[ωB97X-D3(BJ)] the gas-phase ligand exchange Cu(hfac)(cod) + BH3 → CuH(cod) + BH2OC(CF3)(CHC(CF3)(O)), cod: 1,5-cyclooctadiene, hfac: hexafluoroacetylacetonate: new Cu–H bond length in the first product = 1.54 Å, Cu–H Mayer bond order in the first product (new bond) = 1.00, q_Cu (Hirshfeld, product 1) = 0.15 e, newly formed B–O bond distance in product 2 = 1.55 Å, Mayer bond index for the B-O bond formed in the second product = 1.52, Hirshfeld charge on B in the second product = 0.09 e